Calculated properties

AuNaTe4 in P2/c, at 4 GPa by r²SCAN → a 9.096 Å, b 4.388 Å, length of lattice vector c 10.03 Å, density ρ 7.055 g/cc, mean NN distance 2.715 Å, minimum distance from Te to its nearest neighbors 2.650 Å
GaAlP2 in Cm, +3% biaxial strain in the (010) plane by GGA-PBE → a 20.77 Å, b 3.830 Å, length of lattice vector c 6.580 Å, density ρ 3.020 g/cc, mean NN distance 2.402 Å, minimum distance from Ga to its nearest neighbors 2.404 Å
MgTiGeO₅ in Amm2, +4.5% equibiaxial strain in (100) by GGA-PBEsol → a 9.606 Å, b 3.843 Å, length of lattice vector c 10.17 Å, density ρ 3.977 g/cc, mean NN distance 1.939 Å, minimum distance from Mg to its nearest neighbors 2.011 Å
Sc₄RuZnGa₂ in R3̄m by GGA-PBEsol → a 4.624 Å, length of lattice vector c 22.60 Å, density ρ 5.782 g/cc, mean NN distance 2.793 Å, minimum distance from Sc to its nearest neighbors 2.762 Å, distance from Sc to its farthest first-shell neighbor 3.258 Å
ordered Hf₀.₅Zr₀.₅N in P6̄m2 by GGA-PBEsol → a 3.144 Å, length of lattice vector c 5.414 Å, density ρ 10.67 g/cc, mean NN distance 2.261 Å
ordered Hf₀.₇₅Zr₀.₂₅O₂ in I4̄2m by GGA-PBE → a 5.101 Å, length of lattice vector c 10.50 Å, density ρ 9.171 g/cc, mean NN distance 2.074 Å, minimum distance from Zr to its nearest neighbors 2.074 Å, distance from Zr to its farthest first-shell neighbor 2.074 Å
YScInN₃ in C2/m by r²SCAN → a 10.43 Å, b 4.723 Å, length of lattice vector c 6.680 Å, density ρ 6.187 g/cc, mean NN distance 2.293 Å, lattice angle β of the conventional cell 108.6 deg
Mg2CrCo5B2 in P4/mbm by GGA-PBE → a 8.784 Å, length of lattice vector c 2.759 Å